DFT results

## amorphous In-Ga oxide (In:Ga = 1:5), O atom (neighbours Ga at 1.87 Å (which has 4 O), Ga at 1.93 Å (4 O), Ga at 1.95 Å (5 O); 2.26 Å from the defect) at an O vacancy (charge 0; the missing O was bonded to 1 In and 2 Ga; nearest metals Ga at 1.6 Å, Ga at 2.1 Å, In at 2.2 Å, Ga at 3.0 Å and Ga at 3.3 Å), 1 eV broadening, energy scale calibrated to ZnO's measured peak
r2SCAN with half a core hole results
remark: not checked against measurements; a learned potential made the glass
O K-edge absorption intensity at the top of peak 1 of 3 (as a cross section): 1.28 Mb
O K-edge XAS peak cross-section (peak 2 of 3): 0.85 Mb
O K-edge NEXAFS cross section at the 3rd of 3 maxima: 0.91 Mb

## amorphous In-Zn-O with In:Zn = 2:1, O atom (of a hydroxyl; neighbours In at 2.19 Å (which has 6 O), In at 2.23 Å (5 O), In at 2.23 Å (5 O); H at 0.986 Å; 0.99 Å from the defect) at interstitial H (charge +1; as a hydroxyl; nearest metals Zn at 2.3 Å, In at 2.6 Å, In at 2.7 Å, In at 2.7 Å and In at 2.8 Å), 1 eV broadening applied, energy calibrant: measured ZnO peak
r2SCAN with half a core hole results
remark: not checked against measurements; a learned potential made the glass; the structure isn't a minimum in HSE06
O K-edge absorption intensity at the top of peak 1 of 3 (as a cross section): 0.70 Mb
O K-edge XAS peak cross-section (peak 2 of 3): 1.30 Mb
O K-edge NEXAFS cross section at the 3rd of 3 maxima: 0.49 Mb

## amorphous Ga-Zn-O with Ga:Zn = 1:1, O atom (neighbours Ga at 1.86 Å (which has 4 O), Ga at 1.90 Å (4 O), Ga at 1.90 Å (4 O)), no defects, quench #3, broadening = 1 eV, energy calibrated to expt. ZnO peak
r2SCAN with half a core hole results
remark: not checked against measurements; a learned potential made the glass
O K-edge absorption intensity at the top of peak 1 of 2 (as a cross section): 1.00 Mb
O K-edge XAS peak cross-section (peak 2 of 2): 1.50 Mb

## non-crystalline In–Ga–Zn oxide with [In]:[Ga]:[Zn] = 2:1:3, mean spectrum of 8 random O atoms, no defects, quench #4, broadening = 1 eV, energy calibrated to expt. ZnO peak
r2SCAN with half a core hole results
remark: not checked against measurements; a learned potential made the glass
O K-edge absorption intensity at the top of peak 1 of 3 (as a cross section): 0.89 Mb
O K-edge XAS peak cross-section (peak 2 of 3): 0.81 Mb
O K-edge NEXAFS cross section at the 3rd of 3 maxima: 0.98 Mb

## amorphous In-Zn-O with In:Zn = 1:3, O atom (neighbours Zn at 1.87 Å (which has 4 O), Zn at 1.88 Å (4 O), Zn at 1.93 Å (4 O); 2.94 Å from the defect) at an O vacancy (charge 0; the missing O was bonded to 2 In and 1 Zn; nearest metals In at 2.0 Å, In at 2.1 Å, Zn at 2.6 Å, Zn at 2.8 Å and Zn at 3.4 Å), 1 eV broadening applied, energy calibrant: measured ZnO peak
r2SCAN with a full core hole results
remark: not checked against measurements; a learned potential made the glass; it may ionize in a larger cell
O K-edge absorption intensity at the top of peak 1 of 3 (as a cross section): 1.05 Mb
O K-edge XAS peak cross-section (peak 2 of 3): 0.58 Mb
O K-edge NEXAFS cross section at the 3rd of 3 maxima: 0.50 Mb

## amorphous Ga-Zn-O with Ga:Zn = 5:1, O atom (of a hydroxyl; neighbours Ga at 1.84 Å (which has 4 O), Zn at 2.08 Å (4 O); H at 0.981 Å; 0.98 Å from the defect) at interstitial H (charge +1; as a hydroxyl; nearest metals Ga at 2.4 Å, Zn at 2.5 Å, Ga at 3.0 Å, Ga at 3.1 Å and Ga at 3.2 Å), 1 eV broadening applied, energy calibrant: measured ZnO peak
r2SCAN with half a core hole results
remark: not checked against measurements; a learned potential made the glass
O K-edge absorption intensity at the top of peak 1 of 3 (as a cross section): 0.82 Mb
O K-edge XAS peak cross-section (peak 2 of 3): 1.72 Mb
O K-edge NEXAFS cross section at the 3rd of 3 maxima: 0.82 Mb

## amorphous InGaZnO4 of low density (4.75 g/cm³), O atom (neighbours Ga at 1.92 Å (which has 4 O), Ga at 1.94 Å (5 O), Ga at 1.97 Å (4 O), In at 2.51 Å (5 O)), defect-free, quenched sample 1, 1 eV broadening, energy scale calibrated to ZnO's measured peak
r2SCAN with half a core hole results
remark: not checked against measurements; a learned potential made the glass
O K-edge absorption intensity at the top of peak 1 of 3 (as a cross section): 1.33 Mb
O K-edge XAS peak cross-section (peak 2 of 3): 1.34 Mb
O K-edge NEXAFS cross section at the 3rd of 3 maxima: 0.44 Mb

## amorphous In-Ga-O with In:Ga = 2:1, O atom (neighbours Ga at 1.87 Å (which has 4 O), Ga at 1.91 Å (4 O), In at 2.33 Å (6 O), In at 2.37 Å (7 O); 3.96 Å from the defect) at an O vacancy (charge 0; the missing O was bonded to 3 In and 1 Ga; nearest metals In at 2.0 Å, In at 2.1 Å, In at 2.1 Å, Ga at 2.3 Å and Ga at 4.0 Å), 1 eV broadening applied, energy calibrant: measured ZnO peak
r2SCAN with half a core hole results
remark: not checked against measurements; a learned potential made the glass; it may ionize in a larger cell
O K-edge absorption intensity at the top of peak 1 of 4 (as a cross section): 1.08 Mb
O K-edge XAS peak cross-section (peak 2 of 4): 1.17 Mb
O K-edge NEXAFS cross section at the 3rd of 4 maxima: 0.67 Mb
absolute height of the 4th of 4 oxygen K-edge XAS peaks: 0.53 Mb

## non-crystalline In–Ga–Zn oxide with [In]:[Ga]:[Zn] = 2:3:1, O atom (neighbours Ga at 1.96 Å (which has 5 O), In at 2.10 Å (6 O), In at 2.28 Å (6 O), In at 2.37 Å (6 O)), no defects, quench #3, broadening = 1 eV, energy calibrated to expt. ZnO peak
LAK with a full core hole on r2SCAN geometries results
remark: not checked against measurements; a learned potential made the glass
O K-edge absorption intensity at the top of peak 1 of 3 (as a cross section): 0.96 Mb
O K-edge XAS peak cross-section (peak 2 of 3): 0.80 Mb
O K-edge NEXAFS cross section at the 3rd of 3 maxima: 0.87 Mb

## amorphous In-Zn oxide (In:Zn = 5:1), mean spectrum of 8 random O atoms, defect-free, quenched sample 7, 1 eV broadening, energy scale calibrated to ZnO's measured peak
r2SCAN with half a core hole results
remark: not checked against measurements; a learned potential made the glass
O K-edge absorption intensity at the top of peak 1 of 2 (as a cross section): 1.01 Mb
O K-edge XAS peak cross-section (peak 2 of 2): 0.82 Mb

## non-crystalline In–Ga–Zn oxide with [In]:[Ga]:[Zn] = 3:2:1, O atom (neighbours Ga at 1.88 Å (which has 4 O), In at 2.13 Å (6 O), In at 2.26 Å (6 O)), no defects, quench #5, broadening = 1 eV, energy calibrated to expt. ZnO peak
LAK with a full core hole on r2SCAN geometries results
remark: not checked against measurements; a learned potential made the glass
σ_peak of the O K-edge absorption (single peak): 1.22 Mb

## amorphous In-Ga-Zn oxide (In:Ga:Zn = 1:3:6), O atom (neighbours Ga at 1.85 Å (which has 4 O), Zn at 2.01 Å (3 O), Zn at 2.07 Å (5 O), Ga at 2.13 Å (5 O); 2.76 Å from the defect) at an O vacancy (charge 0; the missing O was bonded to 1 Ga and 3 Zn; nearest metals Zn at 1.7 Å, Zn at 1.7 Å, Zn at 1.9 Å, Ga at 2.1 Å and Ga at 3.3 Å), 1 eV broadening, energy scale calibrated to ZnO's measured peak
LAK with a full core hole on r2SCAN geometries results
remark: not checked against measurements; a learned potential made the glass
O K-edge absorption intensity at the top of peak 1 of 3 (as a cross section): 0.92 Mb
O K-edge XAS peak cross-section (peak 2 of 3): 0.90 Mb
O K-edge NEXAFS cross section at the 3rd of 3 maxima: 0.36 Mb

## amorphous In-Zn-O with In:Zn = 1:5, O atom (neighbours Zn at 1.96 Å (which has 4 O), Zn at 1.99 Å (4 O), Zn at 2.00 Å (4 O), In at 2.12 Å (5 O)), no defects, quench #5, broadening = 1 eV, energy calibrated to expt. ZnO peak
r2SCAN with a full core hole results
remark: not checked against measurements; a learned potential made the glass
O K-edge absorption intensity at the top of peak 1 of 2 (as a cross section): 0.82 Mb
O K-edge XAS peak cross-section (peak 2 of 2): 0.79 Mb

## non-crystalline In–Ga–Zn oxide with [In]:[Ga]:[Zn] = 1:4:1, O atom (neighbours Ga at 1.84 Å (which has 4 O), Ga at 1.84 Å (4 O), Zn at 1.96 Å (5 O)), lower-energy rearrangement of defect-free quenched sample 6, with a broadening of 1 eV, photon energies calibrated to the peak measured for ZnO
r2SCAN with half a core hole results
remark: not checked against measurements; a learned potential made the glass
O K-edge absorption intensity at the top of peak 1 of 3 (as a cross section): 1.29 Mb
O K-edge XAS peak cross-section (peak 2 of 3): 1.21 Mb
O K-edge NEXAFS cross section at the 3rd of 3 maxima: 0.51 Mb

## amorphous Ga-Zn oxide (Ga:Zn = 1:5), O atom (of a hydroxyl; neighbours Zn at 1.97 Å (which has 4 O), Zn at 2.04 Å (4 O), Zn at 2.12 Å (5 O); H at 0.987 Å; 0.99 Å from the defect) at interstitial H (charge +1; as a hydroxyl; nearest metals Zn at 2.4 Å, Zn at 2.4 Å, Zn at 2.5 Å, Zn at 2.5 Å and Zn at 2.7 Å), 1 eV broadening, energy scale calibrated to ZnO's measured peak
r2SCAN with a full core hole results
remark: not checked against measurements; a learned potential made the glass
σ_peak of the O K-edge absorption (single peak): 1.41 Mb

## non-crystalline In–Ga–Zn oxide with [In]:[Ga]:[Zn] = 2:1:1, O atom (neighbours Ga at 1.87 Å (which has 5 O), In at 2.08 Å (4 O), In at 2.21 Å (5 O); 1.61 Å from the defect) at an O vacancy (charge +2; the missing O was bonded to 2 In, 1 Ga and 1 Zn; nearest metals In at 2.1 Å, Ga at 2.4 Å, In at 2.7 Å, Zn at 2.7 Å and In at 3.5 Å), 1 eV broadening applied, energy calibrant: measured ZnO peak
r2SCAN with a full core hole results
remark: not checked against measurements; a learned potential made the glass
O K-edge absorption intensity at the top of peak 1 of 3 (as a cross section): 1.12 Mb
O K-edge XAS peak cross-section (peak 2 of 3): 0.65 Mb
O K-edge NEXAFS cross section at the 3rd of 3 maxima: 0.48 Mb

## amorphous In-Ga-Zn oxide (In:Ga:Zn = 2:1:2), O atom (neighbours Ga at 1.87 Å (which has 4 O), In at 2.08 Å (5 O), In at 2.19 Å (6 O); 3.76 Å from the defect) at an O vacancy (charge 0; the missing O was bonded to 2 In, 1 Ga and 1 Zn; nearest metals Zn at 1.5 Å, Ga at 1.6 Å, In at 2.7 Å, In at 2.7 Å and Zn at 3.2 Å), 1 eV broadening, energy scale calibrated to ZnO's measured peak
r2SCAN with a full core hole results
remark: not checked against measurements; a learned potential made the glass
O K-edge absorption intensity at the top of peak 1 of 3 (as a cross section): 1.06 Mb
O K-edge XAS peak cross-section (peak 2 of 3): 0.77 Mb
O K-edge NEXAFS cross section at the 3rd of 3 maxima: 0.47 Mb

## amorphous Ga-Zn-O with Ga:Zn = 1:2, O atom (neighbours Zn at 1.89 Å (which has 4 O), Zn at 1.92 Å (4 O), Zn at 2.00 Å (4 O), Zn at 2.13 Å (3 O); 3.31 Å from the defect) at an O vacancy (charge 0; the missing O was bonded to 1 Ga and 2 Zn; nearest metals Zn at 1.6 Å, Zn at 1.6 Å, Ga at 1.6 Å, Zn at 3.3 Å and Zn at 3.4 Å), 1 eV broadening applied, energy calibrant: measured ZnO peak
r2SCAN with a full core hole results
remark: not checked against measurements; a learned potential made the glass
O K-edge absorption intensity at the top of peak 1 of 3 (as a cross section): 0.89 Mb
O K-edge XAS peak cross-section (peak 2 of 3): 0.61 Mb
O K-edge NEXAFS cross section at the 3rd of 3 maxima: 0.43 Mb

## amorphous In-Ga oxide (In:Ga = 1:2), O atom (neighbours Ga at 1.84 Å (which has 5 O), Ga at 1.88 Å (5 O), In at 2.04 Å (5 O)), defect-free, quenched sample 1, 1 eV broadening, energy scale calibrated to ZnO's measured peak
LAK with a full core hole on r2SCAN geometries results
remark: not checked against measurements; a learned potential made the glass
O K-edge absorption intensity at the top of peak 1 of 3 (as a cross section): 0.59 Mb
O K-edge XAS peak cross-section (peak 2 of 3): 1.13 Mb
O K-edge NEXAFS cross section at the 3rd of 3 maxima: 0.33 Mb

## amorphous In2O3 (a-In2O3), O atom (neighbours In at 2.12 Å (which has 6 O), In at 2.15 Å (6 O), In at 2.21 Å (6 O)), no defects, quench #5, broadening = 1 eV, energy calibrated to expt. ZnO peak
LAK with a full core hole on r2SCAN geometries results
remark: not checked against measurements; a learned potential made the glass
O K-edge absorption intensity at the top of peak 1 of 2 (as a cross section): 1.25 Mb
O K-edge XAS peak cross-section (peak 2 of 2): 0.68 Mb

## non-crystalline In–Ga–Zn oxide with [In]:[Ga]:[Zn] = 1:2:1, O atom (neighbours Zn at 1.97 Å (which has 5 O), In at 2.06 Å (5 O), In at 2.12 Å (6 O)), no defects, quench #7, broadening = 1 eV, energy calibrated to expt. ZnO peak
r2SCAN with half a core hole results
remark: not checked against measurements; a learned potential made the glass
O K-edge absorption intensity at the top of peak 1 of 4 (as a cross section): 0.83 Mb
O K-edge XAS peak cross-section (peak 2 of 4): 1.00 Mb
O K-edge NEXAFS cross section at the 3rd of 4 maxima: 0.79 Mb
absolute height of the 4th of 4 oxygen K-edge XAS peaks: 0.48 Mb

## amorphous In-Ga-Zn oxide (In:Ga:Zn = 1:1:2), O atom (neighbours Ga at 1.94 Å (which has 4 O), Zn at 2.00 Å (4 O), Zn at 2.02 Å (3 O), Zn at 2.04 Å (4 O); 2.5 Å from the defect) at an O vacancy (charge 0; the missing O was bonded to 2 In and 2 Zn; nearest metals Zn at 1.6 Å, In at 1.9 Å, In at 2.4 Å, Zn at 2.6 Å and Ga at 3.3 Å), 1 eV broadening, energy scale calibrated to ZnO's measured peak
r2SCAN with half a core hole results
remark: not checked against measurements; a learned potential made the glass
O K-edge absorption intensity at the top of peak 1 of 3 (as a cross section): 1.32 Mb
O K-edge XAS peak cross-section (peak 2 of 3): 1.15 Mb
O K-edge NEXAFS cross section at the 3rd of 3 maxima: 0.53 Mb

## amorphous In-Ga-Zn oxide (In:Ga:Zn = 5:1:3), O atom (neighbours Ga at 1.93 Å (which has 4 O), Zn at 2.09 Å (5 O), In at 2.15 Å (5 O), In at 2.18 Å (6 O)), defect-free, quenched sample 2, 1 eV broadening, energy scale calibrated to ZnO's measured peak
LAK with a full core hole on r2SCAN geometries results
remark: not checked against measurements; a learned potential made the glass
O K-edge absorption intensity at the top of peak 1 of 3 (as a cross section): 1.03 Mb
O K-edge XAS peak cross-section (peak 2 of 3): 0.89 Mb
O K-edge NEXAFS cross section at the 3rd of 3 maxima: 0.85 Mb